Bi10Mo3O24 [C2], hole self-trapping
functional: r2SCAN
trapping energy: 0.48 eV
level above valence band: 1.15 eV
distortion energy: 0.67 eV